First-principles data

With r2SCAN+rVV10, we obtain for orthorhombic SnAtCl (Pnma, No. 62) a V/N of 33.0 Å^3/atom.
Calculations on orthorhombic La2Ag4In5 (Immm, No. 71) with r²SCAN yield a V/N of 24.0 Å^3/atom.
Calculations on tetragonal Nb3Mo2Ru (P4/mmm, No. 123) with r²SCAN yield a V/N of 16.4 Å^3/atom.
With r²SCAN, we obtain for RbIrPoO6 (P312) a V/N of 17.8 Å^3/atom.
With r²SCAN, we obtain for Y8Si11 (Imm2) a V/N of 20.5 Å^3/atom.
Calculations on orthorhombic Ag3In2Sn (Cmcm, No. 63) with r²SCAN yield a V/N of 21.9 Å^3/atom.
With r²SCAN, we obtain for tetragonal Hf4NbZn5 (P4/mmm, No. 123) a V/N of 17.3 Å^3/atom.
Calculations on tetragonal Y2Ni4AlGe3 (P-4m2, No. 115) with r²SCAN yield a V/N of 15.7 Å^3/atom.